| Formula | Space group | Case | Method | Remark | Result |
|---|---|---|---|---|---|
| H-covered Si(001)-2×1 | - | band of the scissor of GeH2 bonded to two Si (2 modes per cell) at the reacting site before the step H* + H* → H2(g) (with one atom from each of two neighbouring top atoms that aren't dimerised (GeH-H and GeH-H); each site atom also has an outer H), 2.4 nm² cell | DFT-PBEsol | - | ω_harm (intensity-weighted mean) 797 1/cm |
| amorphous In-Zn oxide (In:Zn = 2:1) | - | In atom (bonded to 6 O; 2.85 Å from the defect) at interstitial H (charge +1; as a hydroxyl; nearest metals Zn at 2.7 Å, In at 2.7 Å, In at 2.9 Å, Zn at 3.0 Å and In at 3.2 Å) | DFT-r2SCAN | not checked against measurements; a learned potential made the glass; without the cell's charged background, about 0.2 eV higher per unit of positive charge; with the core hole its sign may differ | ΔEB(In 1s, initial state) with respect to the pristine-film In average -0.12 eV; initial-state chemical shift of the In 1s XPS binding energy from the same atom's defect-free value -0.08 eV |
| IrSi | Pnma | complex of one Si atom on an Ir site and one Ir vacancy | RPBE + transition-state theory with r2SCAN vibrations | the same calculation in r2SCAN missed its lab check on diffusion in compounds; the perfect crystal would probably distort at 0 K; a lower path may exist; the crystal distorts easily, so it may depend on the cell | log10 of the defect diffusion coefficient along the c axis in cm²/s at 300 °C -26.3 |
| 4H-SiC | - | As on the Si site paired with O on the C site, 4H polytype, charge +2, spin 1/2, on the hexagonal site of C and the quasi-cubic site of Si, about Cs symmetry, nucleus: As with 3 C at 1.90 Å, part of the defect and with the most spin | r2SCAN on HSE06 geometries | the isotropic part lacks core polarization; in a test radical the isotropic part was over 25% off the all-electron value | A_iso(⁷⁵As) 1013 MHz; axial component T of the As-75 hyperfine tensor (A∥ = a_iso + 2T) 197 MHz |
| surface step CH2CHCHO* + O* → CH2CHCO* + OH* on the (111) face of rhodium | - | - | rev-vdW-DF2 | not checked against measurements | reaction energy at infinite separation of the adsorbed species 0.04 eV |
| phosphosilicate glass with one P to eight Si (modelled as Si32P4O74) | - | one CO molecule | transition-state theory on PBE0-D3(BJ) on r2SCAN+rVV10 geometries | not checked against measurements; the glass is a bond-switching model; uncertain by an order of magnitude or more; a real film may be far more permeable; in some cells what the saddle joins is unconfirmed, or the top is approximate, as no saddle converged | common logarithm of the infinite-dilution permeability in mol m⁻¹ s⁻¹ Pa⁻¹ at T = 25 °C (median of 5 supercells) -29.8; common logarithm of the infinite-dilution permeability in mol m⁻¹ s⁻¹ Pa⁻¹ at T = 200 °C (median of 5 supercells) -24.6; common logarithm of the infinite-dilution permeability in mol m⁻¹ s⁻¹ Pa⁻¹ at T = 400 °C (median of 5 supercells) -21.9; common logarithm of the infinite-dilution permeability in mol m⁻¹ s⁻¹ Pa⁻¹ at T = 900 °C (median of 5 supercells) -19.0 |
| amorphous HfO2 with 6.7 OH per nm² | - | N atom (bonded to H and 2 C, and to Hf of the surface) of intact adsorbed HNMe2, coverage 0.84 per nm² | r2SCAN on r2SCAN+rVV10 geometries | one small patch, and a learned potential made the glass | ground-state Bader charge of N -1.19 e; N Bader charge (core-hole state, incl. hole charge) -1.18 e; adsorbate's uptake of Bader electrons in response to core ionisation (overstates the charge transfer) 0.15 |
| polar o-Hf0.5Zr0.5O2 with 6.25% of the cations replaced by Y and 1.56% of the O sites left vacant as compensation | - | zero stress, single Hf15Zr15Y2O63 SQS, single domain, axis 1 ∥ long axis, axis 3 ∥ P (fluorite reference) | DFT-r2SCAN | not checked against measurements | elastic modulus C11 354 GPa; elastic modulus C22 384 GPa; elastic modulus C33 383 GPa; elastic modulus C23 127 GPa; elastic modulus C13 108 GPa; elastic modulus C12 140 GPa |
| methylated amorphous SiO2 (a model of SiOCH), with 2.8 Si-CH3 and 1.4 OH per nm² | - | bis(ethylcyclopentadienyl)ruthenium adsorbed on a full inhibitor layer of (diethylamino)trimethylsilane (bound by SiMe3(NEt2) + H* → SiC3H9* + C4H11N; 0.7 per nm²), 1.45 nm² cell | HSE06-D3(BJ)//r2SCAN+rVV10 | not checked against measurements; one patch of a glass that a learned potential made; the slab may have a lower form | adsorption energy of the intact molecule, negative when bound -0.91 eV |
| N vacancy with added O near the interface of pseudomorphic Al0.25Ga0.75N on GaN(0001) | - | depth 1.6 Å in the GaN, Ga-polar (0001) face against Al0.25Ga0.75N, interface 1 | HISS | one site in one model; not checked against measurements | ΔE(passivation) with O2 molecules as the source or sink of atoms, for εF at midgap in GaN (negative values exothermic) -5.62 eV; passivation reaction energy (negative if exothermic) from H2O, releasing H2 (Fermi level at mid-gap of GaN) -2.86 eV |
| the gas-phase ion-pair formation e⁻ + V(OiPr) → V⁺ + OiPr⁻ + e⁻ | - | - | ωB97M-V//ωB97X-D3(BJ) | not checked against measurements | reaction threshold energy from thermochemistry at 0 K 8.68 eV |
| bare monoclinic-phase ZrO2 (-111) substrate | - | surface O atom (bonded to 3 Zr, and to C of the adsorbate; 0.4 Å below the adsorbate-free surface's top heavy atom) beside reacted hexafluorobutadiene (split into C4F4 (on O and Zr) and 2 × F (on Zr)), adsorbate coverage of 0.75 per nm² | r2SCAN+rVV10 | other products may be lower | shortest O–Zr bond 2.33 angstrom; d_max(O–Zr) 2.44 angstrom; r(O_surf–C_ads) 1.35 angstrom |
| Si dangling-bond center (•Si≡N3) with its Si replaced by Al near the interface between SiO2 and the underlying Si3N4 | - | z = 2.0 Å into amorphous Si3N4, with z = 0 at interface 1 | DFT-r2SCAN | one site in one model; one charge is only metastable; the glass itself may hold the carrier; includes a wider rearrangement of the stack; the same calculation in HSE06 missed its lab check | thermodynamic transition level ε(+2/0) relative to the valence band maximum of amorphous Si3N4 -0.07 eV; thermodynamic transition level ε(+1/0) relative to the valence band maximum of amorphous Si3N4 -0.24 eV |
| OH adsorption on clean Ia-3 In2O3(111) | - | adsorbed without dissociation, 0.56/nm² | ωB97M-V//r2SCAN+rVV10 | not checked against measurements | ΔE_ads (negative means binding) -1.69 eV |
| B31 NiSi | - | Au on the Ni site | RPBE | not checked against measurements | P_min, lowest principal value of the elastic dipole tensor Pij (P > 0 for expansion) 8.3 eV; median of the three elastic dipole tensor eigenvalues (positive when the crystal tends to expand) 10.7 eV; P1 (elastic dipole principal values ordered P1 ≥ P2 ≥ P3, positive for dilatation of the crystal) 10.8 eV |
| a Si dangling bond (backed by three O) near the interface of SiO2 on Si(001) (model 3) | - | 3.6 Å into the amorphous SiO2 from interface 2, total charge 0, reaction: Si-H + HF → Si-F + H2 | HISS | one path at one site in one model; not checked against measurements | reaction energy ΔEr (EFS − EIS) -0.89 eV |
| ferroelectric LiNbO3 | R3c | N on the O site | DFT-HSE06 | an unsure finite-size correction; the host's gap is unsure; not checked against measurements | (+4/+5) CTL above the VBM 1.90 eV; (+4/+5) CTL below the CBM 3.33 eV |
| Ir(111), with a quarter layer of O in fcc hollows (2×2), after adsorbing 15.7 Cl per nm² | - | 1.02 nm² supercell | r2SCAN+rVV10 | a rebuilt layer, which a real surface needn't reach | mean Bader charge per added chlorine atom bonded to 1 Ir -0.34 e; average Cl-Ir distance for added Cl with 1 bonded Ir neighbors 2.270 angstrom |
| Lu2AlSi2 | Immm | r2SCAN-optimized geometry with lattice parameters a < b < c | r2SCAN+SOC | - | Sharvin conductance per unit area through the (111) plane 0.518 ×10¹⁵ S/m² |
| clean (110) surface of tungsten | - | tris(dimethylamino)silane adsorbed on a full inhibitor layer of butanethiol (bound by BuSH → C4H9* + S* + ½ H2; 2.7 per nm²), less one molecule per cell,, lateral cell area 1.48 nm², under 10 Pa of gas | transition-state theory on optB88-vdW//r2SCAN+rVV10 | not checked against measurements; with estimated vibrations | log10 of the fractional coverage of physisorbed or chemisorbed intact molecules in equilibrium with the gas at 250 °C, not counting reactions -4.6 |
| brookite TiO2 with 2 Al for Ti and 2 Ta for Ti in 8 formula units | - | most favorable arrangement found, no external stress | DFT-PBEsol | the same calculation in r2SCAN+rVV10 missed its lab check; these methods wrongly put other TiO2 phases below rutile; the brookite cell's phonons weren't tested | energy with the rutile phase taken as zero -41.1 meV per formula unit |
| EtSH adsorbed on TiN(111), with a full layer of O in the places of the next N | - | coverage 1.08 per nm², intact | vdW-DF2 | the slab relaxes otherwise than in r2SCAN+rVV10; an idealized termination | shortest S(adsorbate)-Ti(surface) bond length 2.58 angstrom |
| B4 ZnO | - | F on the O site paired with Na on the Zn site, charge-state-specific ground-state geometry | DFT-r2SCAN | not checked against measurements | relaxation volume of the defect with charge 0 7.6 Å3; formation energy sensitivity to equibiaxial tensile strain in the (001) plane for the defect with charge 0, ∂E_form/∂ε -90 meV/%; dE_f/dε for uniaxial stress ∥ [100] (ε > 0 in tension, q = 0, min. over orientations) -26 meV/%; maximum ∂E_form/∂ε over orientations, uniaxial tension along [100] with lateral relaxation, charge state 0 -19 meV/% |
| α-Al2O3 | R-3c | Fe interstitial, charge +1, spin 3/2, about Ci symmetry, nucleus: O with 4 Al at 1.88 to 2.04 Å and 1 Fe at 2.06 Å, 2.06 Å from the atom with the most spin, mean of 4 alike | DFT-HSE06 | - | smallest-magnitude principal value of the ¹⁷O hyperfine tensor -9.45 MHz; intermediate-magnitude principal value of the ¹⁷O hyperfine tensor -11.7 MHz; ¹⁷O principal hyperfine coupling constant (largest in magnitude) -17.6 MHz; core-polarisation term of the isotropic ¹⁷O HFCC 1.45 MHz |
| polar orthorhombic ZrO2 (space group 29) with a cation-site Ge fraction of 6.25% | - | (001) film, εxx = εyy = -3%, single SQS cell (Zr30Ge2O64) | DFT-r2SCAN | not checked against measurements | mean static dielectric constant at fixed strain 24.5; εzz^S (static, z along the film normal) 29.8; direction-averaged optical permittivity 5.01; static relative permittivity εr along the long axis a at constant strain 19.3; εb at fixed strain (static) 24.2; static relative permittivity εr along the polar c-axis at constant strain 29.8 |
| H-covered Ru(0001) (θ = 1 ML, fcc sites) | - | C atom (in C2H5O; bonded to 2 H, O and C) of reacted MeCHO (turned into C2H5O (with H from the slab, on Ru)), adsorbate coverage of 0.99 per nm² | RPBE ΔSCF on r2SCAN+rVV10 geometries | not checked against measurements; other products may be lower | core-level C 1s binding-energy shift (relative to C bonded to H, O and C in gaseous MeCHO, after adding the adsorbate-free surface's work function) -2.99 eV |
| InGaZnO4 | P2/m | Ir on the Ga site, Ga and Zn ordered in rows, charge +1, spin 1/2, about Cs symmetry, nucleus: Ga with 5 O at 1.89 to 2.23 Å, 3.16 Å from the atom with the most spin | DD-PBE0 on HSE06 geometries | - | ⁶⁹Ga quadrupole coupling constant 9.34 MHz; spin density integrated over the atom's Voronoi cell -0.001 electrons |
| F on O's site in amorphous In-Ga-Zn oxide (In:Ga:Zn = 4:1:1) | - | charge -1, as a fluoride ion, with two electrons trapped near it, with F bonded to Ga at 2.16 Å, In at 2.17 Å, In at 2.33 Å | DFT-r2SCAN | a learned potential made the glass; in a larger cell the conduction band may take its electrons | highest harmonic vibrational frequency of the defect atoms (host fixed) 349 1/cm; AIM charge q(F) of that atom -0.82 e |
| gaseous Hf(MeCp) | - | name: (methylcyclopentadienyl)hafnium | ωB97X-D3(BJ) | - | net Hirshfeld charge on the Hf atom 0.08 e; Hirshfeld charge on the MeCp ligand -0.08 e; Hirshfeld spin on Hf 0.82; Hirshfeld-partitioned spin population of the methylcyclopentadienide ligand 0.18 |
| AlCl2F adsorbed on Al/Ni-terminated NiAl(110) | - | - | rev-vdW-DF2 | this method missed its lab check | binding energy to the surface (negative if bound) -1.78 eV; formation energy w.r.t. Al(s) + HCl(g) + HF(g) + H2(g) -5.03 eV |
| a-SiCN:H with 21 at.% H (modeled as Si46N32C26H28) | - | reaction Si-C + HF → Si-F + H-C of one molecule with one Si-C bond, at a representative 1.88 Å Si–C bond, with the attacked Si coordinated by 4 C, and the leaving C by 1 H and 3 Si at 92°, 113° and 137° to that bond | r2SCAN on r2SCAN+rVV10 geometries | barely checked against measurements; the glass is a bond-switching model; this glass's gap and easiest reactions may be those of defects; probably about 0.2 eV too low, to judge by coupled cluster on molecules; the highest of 2 saddles | energy of the activated complex relative to the free gas and the bare glass 1.01 eV; reaction barrier measured from the molecule's most stable state beside the bond 0.97 eV |
| the gas-phase reaction CH3CH(CH3)NH2 → CH3CHCH3 + NH2 | - | - | PBE0-D3(BJ) | not checked against measurements | molar reaction enthalpy at 298 K 343.2 kJ/mol; entropy of reaction at 298 K and 1 bar 182 J/(mol K) |